DFT results

| compound | system | theory | remark | result |
|---|---|---|---|---|
| thermal ALD of Ru on Ru(0001) from RuF5, then HI, then H2 | doses: 10 Pa for 2 s then 100 Pa for 10 s then 100 Pa for 10 s, with 5 s purges | a mean-field microkinetic model on rev-vdW-DF2 (worse than guessing on published processes) | this model missed its lab check; no growth of Ru; that may be false, as this functional puts deposition too far uphill; a gap in growth may be false, as a full layer can jam in the model | net Ru growth per cycle (300 °C) 0.020 atoms/nm² |
| thermal ALD of RuSi on Ru/Si-terminated CsCl-type RuSi(110) from Ru(C6H6)(chd), then SiH3N(CH3)2 | doses: 10 Pa for 2 s then 100 Pa for 10 s, with 5 s purges, chd: 1,3-cyclohexadiene | a mean-field microkinetic model on r²SCAN+rVV10//rev-vdW-DF2 (worse than guessing on published processes) | this model missed its lab check; growth from the precursor alone may be false; the model has no sink for the precursor's carbon, so any that stays limits growth; no growth of RuSi, with solid C favoured; that may be false, as this functional puts deposition too far uphill | net Ru growth per cycle (200 °C) 0.00 atoms/nm²; net Si growth per cycle (200 °C) 0.00 atoms/nm²; net Ru growth per cycle (300 °C) 0.00 atoms/nm²; net Si growth per cycle (300 °C) 0.00 atoms/nm² |